r²SCAN+U predicts that Li2Co2(PO4)(P2O7) (space group Cm) has a max. atomic moment of 3.01 μ_B, a μ_0M_s of 0.00 T and a magnetic energy difference ΔE = E_other − EFM (lowest-energy other order) of -12 meV per magnetic atom.
GGA-PBE gives MnFe2Ir2Pt (space group P4/mmm) an E_f of -0.18 eV per atom.
HSE06 hybrid DFT gives ScAl(SH)2S2 (space group P1) a calculated bandgap of 3.50 eV.
r2SCAN meta-GGA predicts that CsCu2F7 (space group Pmma) has a mean atomic volume of 14.3 Å³/atom.